Simulation summary

At the r2SCAN on HSE06 geometries level, Rh incorporated on the Ti sublattice in antiferrodistortive SrTiO3 (charge 0, spin 1/2, about C1 symmetry, nucleus: Ti with 6 O at 1.87 to 2.04 Å, 3.95 Å from the atom with the most spin) (remark: not checked against measurements; some of the distortion may be the host's own) shows a nuclear quadrupole coupling constant C_Q of ⁴⁷Ti of 3.49 MHz.
According to r2SCAN on r2SCAN+rVV10 geometries, a surface O atom (bonded to 3 Zn, and to C of the adsorbate; 0.3 Å below the adsorbate-free surface's top heavy atom) beside intact adsorbed HCOOH on pristine wurtzite ZnO(10-10) (coverage 0.75 per nm²) (remark: at best metastable, as a reacted form is lower) has a ground-state Bader charge of O of -1.19 e and a Bader charge on core-ionised O, counting the hole's positive charge of -0.75 e.
According to r2SCAN on r2SCAN+rVV10 geometries, a C atom (in C14H20HfO; bonded to 3 H and Hf, and to 2 Mo of the surface) of reacted Hf(MeCp)2Me(OMe) (rearranged) on clean Mo(110) (coverage 0.65 per nm²) (remark: other products may be lower) has a ground-state Bader charge of C of -0.54 e, a Bader charge on core-ionised C, counting the hole's positive charge of -1.22 e and a change in adsorbate Bader electron population from the ground state to the core-hole state (overestimates electron transfer) of 0.70.
According to r2SCAN, an In atom (bonded to 5 O at 2.04 to 2.14 Å) in amorphous 2:3:1 indium-gallium-zinc oxide (defect-free, quenched sample 4) (remark: such values missed their lab check, which had only other elements; a learned potential made the glass) has a ¹¹⁵In C_Q of 179 MHz and an asymmetry parameter of the nuclear quadrupole interaction of 0.71.
At the r2SCAN level, a Zn atom (neighbours O at 1.90, 1.96, 1.98 and 2.10 Å; nearest metal Ga at 2.89 Å; 2.66 Å from the defect) at an O vacancy (charge +2; the missing O was bonded to 2 Ga and 1 Zn; nearest metals Ga at 1.6 Å, Ga at 2.4 Å, Zn at 2.7 Å, Ga at 3.0 Å and Ga at 3.5 Å) in amorphous 1:4:1 indium-gallium-zinc oxide (remark: such values missed their lab check; a learned potential made the glass; includes a lasting rearrangement of the glass) shows a QCC C_Q for Zn-67 of 29.7 MHz and an asymmetry parameter of the nuclear quadrupole interaction of 0.45.
According to HSE06, Mn incorporated on the Ga sublattice in GaP (charge 0, spin 2, about C3v symmetry, nucleus: Ga with 4 P at 2.36 to 2.37 Å, 3.82 Å from the atom with the most spin, mean of 3 alike) (remark: the isotropic part lacks core polarization) has a gallium-69 hyperfine parameter along the principal axis of weakest coupling of 13.8 MHz, a gallium-69 hyperfine parameter along the principal axis of second-strongest coupling of 14.8 MHz and a gallium-69 hyperfine parameter along the principal axis of strongest coupling of 15.1 MHz.
At the HSE06 (partly with r2SCAN force constants) + T-matrix and Boltzmann transport level, Co incorporated on the Zn sublattice in ZnInGaO4 (R3m) (ordered model, charge +1, 4 unpaired electrons, no free-carrier scattering, 1e20 defects/cm³, averaged over directions) (remark: the same calculation in r2SCAN missed its lab check on dopants that give free carriers; the defect's scattering is probably a little low; leaves out scattering by the defect's spin or reorientation; the change in the bonds probably reaches beyond the atoms calculated; the real, disordered material conducts heat much less well; probably a little high, from the phonon mesh) shows a reduction in lattice thermal conductivity at 300 K of 9.0 % and an increase in inverse thermal conductivity at 300 K of 4.0 m K/kW.
At the LAK on r2SCAN geometries level, an O atom (bonded to 1 In and 3 Zn; 3.54 Å from the defect) at an O vacancy (charge +2; the missing O was bonded to 1 Ga and 3 Zn; nearest metals Ga at 1.8 Å, Zn at 2.0 Å, Zn at 2.3 Å, Zn at 2.5 Å and Ga at 2.9 Å) in amorphous 1:1:4 indium-gallium-zinc oxide (remark: such values missed their lab check; a learned potential made the glass) shows an electric quadrupole coupling constant C_Q of the O-17 nucleus of -1.31 MHz.